r2SCAN+rVV10 with HSE06 band edges run on TiO2(101) (I4_1/amd) with an InBr(111) overlayer finished: valence-band edge of InBr above that of TiO2 = 3.31 eV, conduction-band edge of InBr above that of TiO2 = 1.02 eV
r2SCAN+rVV10 with HSE06 band edges run on I4/mmm CsAuCl3(001) on P41212 SiO2(001) finished: valence-band edge of CsAuCl3 above that of SiO2 = 3.98 eV, conduction-band edge of CsAuCl3 above that of SiO2 = -2.74 eV
r2SCAN+rVV10 with HSE06 band edges run on hexagonal MoTe2(0001) with a Ba2OTe(001) overlayer finished: valence-band edge of Ba2OTe above that of MoTe2 = 0.24 eV, conduction-band edge of Ba2OTe above that of MoTe2 = 1.45 eV
r2SCAN+rVV10 with HSE06 band edges run on AlAs(110) with a MgGeAs2(110) overlayer (remark: not checked against measurements) finished: valence-band edge of MgGeAs2 above that of AlAs = 0.27 eV, conduction-band edge of MgGeAs2 above that of AlAs = -0.19 eV